Calculated properties

| Crystal | Space group | System | Functional | Remark | Result |
|---|---|---|---|---|---|
| montroydite (HgO) | Pnma | substitutional Co on the Hg site, 1 in 16 | rVV10 | - | substitution energy -0.2 eV |
| Ag5Cu4 | P-3m1 | - | EAM (force field) | - | lowest optical phonon at the zone centre (negative if imaginary) 28.86 cm⁻¹ |
| Ba8Sr3CaN4Bi4 | I4/mmm | - | SevenNet-0 (machine-learned potential) | - | bulk modulus 41 GPa |
| Ta3Mo8 | C2/m | (1 1 0)-oriented surface, 8.3 Å film | EAM (force field) | - | surface energy 2.6 J/m2 |
| MnZn2O3 | Cc | substitutional Se on the O site (site 1 of 3), 1 in 18 | PBEsol+DMFT | - | largest lasting moment of a d shell in the paramagnet 4.828 μB; largest instantaneous moment of a d shell 4.845 μB |
| InGa2AsSb2 | Cm | (0 1 0)-oriented surface, 8.6 Å film | DFT-LDA | doubtful: it includes the strain energy of another functional's geometry | surface energy 0.6 J/m2 |
| Sc5PtAu4 | P4/mmm | - | HSE06 hybrid DFT | - | calculated band gap 0.0 eV |
| Ni2AgIn2 | P3m1 | (11-20)-oriented surface, 8.6 Å film | HSE06 hybrid DFT | - | work function 4.3 eV |
| Ta8Co | I4/mmm | (110) surface, 13.5 Å film | r²SCAN+rVV10 | - | density of states within about 0.2 eV of the Fermi level 0.901 states/eV per atom |
| VPd5 | Cmmm | (0 1 0)-oriented surface, 11.4 Å film | r²SCAN+rVV10 | doubtful: it includes the strain energy of another functional's geometry | surface energy 1.9 J/m2 |
| HfTiN | P3m1 | substitutional S on the N site, 1 in 9 | MACE-MPA-0 (machine-learned potential) | - | substitution energy 1.8 eV |
| Fe2PtNi | R-3m | (11-20)-oriented surface, 3.9 Å film | HSE06 hybrid DFT | - | calculated band gap 0.0 eV |